First-principles data

We ran transition-state theory on HSE06-D3(BJ)//r2SCAN+rVV10 on H2 adsorbed on amorphous SiO2 with 4.1 OH per nm², carrying the product of Mo(CO)6 → Mo(CO)5* + CO (1.45 nm² cell, gas at 10 Pa) (remark: not checked against measurements; one patch of a glass that a learned potential made; the slab has a lower form) and found that its log10 θ_mol,eq (fractional, non-reactive) at 250 °C is -5.9. We ran transition-state theory on r2SCAN+rVV10 on MoOF4 adsorbed on a full inhibitor layer of acetylacetone (enol) (bound by Hacac + NH2* → C5H7O2* + NH3; 3.4 per nm²), less one molecule per cell, on a-Si3N4 with 4.3 NH2/nm² and 4.3 NH/nm² (1.16 nm² supercell, gas pressure 10 Pa) (remark: not checked against measurements; one patch of a glass that a learned potential made; the slab has a lower form; with estimated vibrations) and found that its log10 θ_mol,eq (fractional, non-reactive) at 400 °C is -3.7. We ran transition-state theory on optB88-vdW//r2SCAN+rVV10 on tetrakis(dimethylamido)hafnium adsorbed on a full inhibitor layer of CF3COOH (bound by CF3COOH → C2OF3* + O* + ½ H2; 3.4 per nm²) on clean (110) surface of tungsten (1.48 nm² supercell, gas pressure 10 Pa) (remark: not checked against measurements; the adsorbed precursor is ionized, so this holds only at about one per cell; with estimated vibrations) and found that its log10 θ_mol,eq (fractional, non-reactive) at 250 °C is -1.8.